Computed values

ordered Hf₂TiSi₁.₅Ge₀.₅ [Cm]; MACE-MPA-0 (machine-learned potential); formation energy -0.7 eV per atom